Simulation summary

| compound | symmetry | system | functional | strain energy [meV/atom] | average in-plane normal stress (+ tensile, − compressive) [GPa] |
|---|---|---|---|---|---|
| Ca3Ga3Si2SbO14 | P321 | -1.5% biaxial strain in the (0001) plane | SevenNet-l3i5 (machine-learned potential) | 2.997 | -2.560 |